First-principles data

1. Ti₂CeO₅ (No. 2): r2SCAN+U nearest neighbours (Ti–O) 1.74 Å, nearest neighbours (Ce–O) 2.43 Å